First-principles data

At the PBE level, bcc indium metal(111) surface (9.9 Å film) shows a mean nearest-neighbour distance of 3.156 Å, a slab thickness d between the centres of the outermost atoms of 7.762 Å and a minimum interatomic distance of 3.125 Å.
According to PBEsol, a (101) surface slab of FeMn (about 8 Å thick ({111} on the underlying cubic axes), with Co for the outermost Mn) (remark: doubtful: the cells may be in different spin or electronic states, so their differences needn't come from the stated change) has a mean nearest-neighbour distance of 2.392 Å, a thickness between the outermost atoms of 5.938 Å and a distance from a substituent to the closest unsubstituted atom of the slab of 2.410 Å.
According to PBE, gamma′-Co₃Ta(111) surface (10.5 Å film) has a mean nearest-neighbour distance of 2.523 Å, a slab thickness d between the centres of the outermost atoms of 8.286 Å and a minimum interatomic distance of 2.510 Å.
According to LDA, a (100) surface slab of vanadium(IV) oxide (VO₂) (about 11 Å thick, with Se for the outermost O) has a mean nearest-neighbour distance of 1.900 Å, a thickness between the outermost atoms of 12.48 Å and a distance from a substituent to the closest unsubstituted atom of the slab of 2.407 Å.
According to LDA, the (100) surface of Ca2Au2Pb [P4/mbm] (7.8 Å film) has a mean nearest-neighbour distance of 2.902 Å, a slab thickness d between the centres of the outermost atoms of 6.202 Å and a minimum interatomic distance of 2.826 Å.
At the PBEsol level, VTa₂C₃(010) surface [No. 15] (4.6 Å film) shows a mean nearest-neighbour distance of 2.082 Å, a slab thickness d between the centres of the outermost atoms of 3.140 Å and a minimum interatomic distance of 1.991 Å.
According to PBE, CuCoAs₄(110) surface [No. 2] (11.6 Å film) has a mean nearest-neighbour distance of 2.366 Å, a slab thickness d between the centres of the outermost atoms of 9.213 Å and a minimum interatomic distance of 2.274 Å.
According to r2SCAN, the (001) face of tetrapalladium sulfide (Pd₄S) [No. 114] (11.1 Å film) has a mean nearest-neighbour distance of 2.303 Å, a slab thickness d between the centres of the outermost atoms of 9.942 Å and a minimum interatomic distance of 2.254 Å.